First-principles data

Q: What does HSE give for RbLiBr2 (space group #63)?
A: The clamped-ion dielectric permittivity ε(∞) is 2.62, the optical index n is 1.62, the optical anisotropy Δn is 0.004, the reflectance R (hν < Eg) is 0.056 and the αel is 10.3 Å³ per formula unit.